DFT results

We ran r2SCAN meta-GGA on Nb4Ta3TiSi4 in C2/m, monoclinic and found that its mean Ti–neighbor distance (8 nearest neighbors) is 2.645 Å and its mean Ta–neighbor distance (8 nearest neighbors) is 2.672 Å.
When VGeO4 in I-4 (-2% uniaxial strain along [001]) is calculated with DFT (PBEsol), the frequency of the lowest Γ-point optical mode (negative values denote imaginary frequencies) is 118.8 1/cm.
When BaAuAl2Ge in I4mm, tetragonal is calculated with SevenNet-0 (machine-learned potential), the elastic stiffness coefficient c44 is 17.67 GPa, the polycrystalline Poisson's ratio ν (Hill average) is 0.362, the longitudinal wave speed cL in a polycrystal is 3.369 km s⁻¹, the polycrystalline transverse sound velocity is 1.568 km s⁻¹ and the Debye temperature ΘD from the average sound velocity is 185.0 K.
We ran r2SCAN meta-GGA on MgCd3Se2S2 in Cmm2, orthorhombic and found that its static dielectric constant κ is 8.7.
We ran r2SCAN meta-GGA on ZnPbSn2S2Se2 in P2/m, monoclinic (remark: doubtful: the cell and its end members may not have kept one structure) and found that its ΔE_mix vs. P2/m PbSnSSe and P2/m ZnSnSSe is 52.75 meV/atom.
We ran mBEEF on AuCu2Sn in I-4m2, tetragonal (remark: doubtful: it includes the strain energy of another functional's geometry) and found that its E_form is -0.05 eV per atom.
When SrNi2Ga3 in P6/mmm, hexagonal is calculated with WC, the DOS near EF (about ±0.2 eV) is 0.708 states/eV per atom.
When CaZn3S2Se2 in R3m is calculated with HSE06 hybrid DFT, the E_form is -1.09 eV per atom.
We ran r2SCAN meta-GGA on ordered InAs0.25P0.75 in Pm-3m, cubic (uniaxial strain ∥ [110]: +1%) and found that its V/N is 21.4 Å³ per atom.
We ran DD-r²SCANH on La2OTe2 in Ibam, orthorhombic and found that its calculated band gap is 1.17 eV.
We ran r²SCAN+D3(BJ) on VSb2 in I4/mcm, tetragonal (under biaxial strain of -3% in the (110) plane, other dimensions fixed) and found that its DOS near EF (about ±0.2 eV) is 0.635 states/eV per atom, its E(ε) − E(0) is 33.73 meV/atom and its average of the two in-plane principal stresses (tension taken as positive) is -9.935 GPa.
When AgCuSb2 in Amm2 is calculated with r²SCAN+SOC, the V/N is 23.6 Å³ per atom.